Simulation summary

crystal, case, method, remark, result
gaseous GeCl3I, name: trichloroiodogermane, binary-encounter-Bethe (BEB) theory on G0W0 levels//ωB97X-D3(BJ), not checked against measurements, total electron-impact ionization cross section at 12 eV 0.468 Å²; total electron-impact ionization cross section at 15 eV 3.03 Å²; total electron-impact ionization cross section at 20 eV 7.71 Å²; total electron-impact ionization cross section at 30 eV 13.6 Å²; total electron-impact ionization cross section at 50 eV 17.7 Å²; total electron-impact ionization cross section at 70 eV 18.0 Å²
gaseous SiF3(NH2), name: aminotrifluorosilane, binary-encounter-Bethe (BEB) theory on G0W0 levels//ωB97X-D3(BJ), not checked against measurements, total electron-impact ionization cross section at 12 eV 0.0296 Å²; total electron-impact ionization cross section at 15 eV 0.260 Å²; total electron-impact ionization cross section at 20 eV 1.30 Å²; total electron-impact ionization cross section at 30 eV 3.84 Å²; total electron-impact ionization cross section at 50 eV 6.57 Å²; total electron-impact ionization cross section at 70 eV 7.65 Å²
gaseous BCl2(NSi2H6), name: dichloro(disilylamino)borane, binary-encounter-Bethe (BEB) theory on G0W0 levels//ωB97X-D3(BJ), not checked against measurements, total electron-impact ionization cross section at 12 eV 0.169 Å²; total electron-impact ionization cross section at 15 eV 2.31 Å²; total electron-impact ionization cross section at 20 eV 7.00 Å²; total electron-impact ionization cross section at 30 eV 13.4 Å²; total electron-impact ionization cross section at 50 eV 18.1 Å²; total electron-impact ionization cross section at 70 eV 18.7 Å²
gaseous AsOCl2, name: dichlorooxoarsenic, binary-encounter-Bethe (BEB) theory on G0W0 levels//ωB97X-D3(BJ), not checked against measurements, total electron-impact ionization cross section at 12 eV 0.0854 Å²; total electron-impact ionization cross section at 15 eV 1.26 Å²; total electron-impact ionization cross section at 20 eV 3.95 Å²; total electron-impact ionization cross section at 30 eV 7.66 Å²; total electron-impact ionization cross section at 50 eV 10.8 Å²; total electron-impact ionization cross section at 70 eV 11.4 Å²
gaseous TaCl4(OMe), name: tetrachloro(methoxo)tantalum, binary-encounter-Bethe (BEB) theory on G0W0 levels//ωB97X-D3(BJ), not checked against measurements, total electron-impact ionization cross section at 12 eV 0.293 Å²; total electron-impact ionization cross section at 15 eV 2.96 Å²; total electron-impact ionization cross section at 20 eV 8.38 Å²; total electron-impact ionization cross section at 30 eV 15.7 Å²; total electron-impact ionization cross section at 50 eV 21.4 Å²; total electron-impact ionization cross section at 70 eV 22.6 Å²
gaseous SiMe3Cl, name: chlorotrimethylsilane, binary-encounter-Bethe (BEB) theory on G0W0 levels//ωB97X-D3(BJ), not checked against measurements, total electron-impact ionization cross section at 12 eV 0.254 Å²; total electron-impact ionization cross section at 15 eV 1.89 Å²; total electron-impact ionization cross section at 20 eV 5.95 Å²; total electron-impact ionization cross section at 30 eV 11.5 Å²; total electron-impact ionization cross section at 50 eV 15.6 Å²; total electron-impact ionization cross section at 70 eV 16.3 Å²
gaseous RhOF, name: fluorooxorhodium, binary-encounter-Bethe (BEB) theory on Hartree-Fock orbitals with an ωB97M-V threshold, not checked against measurements, total electron-impact ionization cross section at 12 eV 0.0714 Å²
gaseous HfCl3(OAc), name: (acetato)trichlorohafnium, binary-encounter-Bethe (BEB) theory on G0W0 levels//ωB97X-D3(BJ), not checked against measurements, total electron-impact ionization cross section at 12 eV 0.0844 Å²; total electron-impact ionization cross section at 15 eV 2.37 Å²; total electron-impact ionization cross section at 20 eV 7.11 Å²; total electron-impact ionization cross section at 30 eV 13.9 Å²; total electron-impact ionization cross section at 50 eV 19.7 Å²; total electron-impact ionization cross section at 70 eV 21.1 Å²